Crystal, System, Method, Remark, Result
surface reaction CH3CH(ads) + O(ads) → CH3C(ads) + OH(ads) on Mo(111), -, r2SCAN+rVV10//rev-vdW-DF2, not checked against measurements, "energy change of the surface reaction, each species adsorbed on its own -0.06 eV"
"elementary step cyclo[CH(O)CH2CH2CHCHCH]* → 1,3-CHD* + O* over Ru(10-11)", "chd: 1,3-cyclohexadiene", RPBE//rev-vdW-DF2, not checked against measurements, "energy change of the surface reaction, each species adsorbed on its own -0.75 eV"
"dehydrated amorphous SiO2 with 1.4 free OH groups per nm² and strained, exposed Si atoms", "reaction PH3 → PH2* + H* (opening one of the surface's Si-O bonds), 1.45 nm² cell", optB88-vdW//r2SCAN+rVV10, not checked against measurements; one patch of a glass that a learned potential made; the slab has a lower form, "ΔE_rxn (separated reactants → adsorbed products, surface annealed) -0.78 eV"
the reaction Zn(C2H5)* + IrCl3* → Zn(C2H5)Cl* + IrCl2* on Ir(111), -, RPBE//rev-vdW-DF2, this method puts whole depositions too far uphill; a bond is so stretched that an adsorbate may be little more than its pieces, "energy change of the surface reaction, each species adsorbed on its own -0.09 eV"